1. gaseous AsHF2, name: difluoroarsine: PBE0-D3(BJ)//ωB97X-D3(BJ) vertical ionisation energy (VIE) 11.19 eV
2. gaseous AlFBr, name: bromofluoroaluminium: B2GP-PLYP-D3(BJ)//ωB97X-D3(BJ) adiabatic ionisation energy 8.01 eV
3. amorphous HfO2 with 6.7 OH per nm², bis(cyclopentadienyl)dimethylhafnium adsorbed, 1.19 nm² cell, gas at 10 Pa: transition-state theory on HSE06-D3(BJ)//r2SCAN+rVV10 (remark: not checked against measurements; one patch of a glass that a learned potential made) common logarithm of the fraction of sites occupied by the intact molecule at equilibrium at 250 °C, disregarding reactions -0.4
4. Cu2O(100) with 5.6 bridging OH per nm² (a model of copper's native oxide), tricarbonyl(trimethylenemethane)ruthenium adsorbed on a full inhibitor layer of butylphosphonic acid (bound by BuPO3H2 + OH* → PC4H10O3* + H2O; 5.6 per nm²), less one molecule per cell,, 1.43 nm² cell, gas at 10 Pa: transition-state theory on optB88-vdW//r2SCAN+rVV10 (remark: not checked against measurements; the reference layer relaxed to a lower form; with estimated vibrations) common logarithm of the fraction of sites occupied by the intact molecule at equilibrium at 250 °C, disregarding reactions -6.5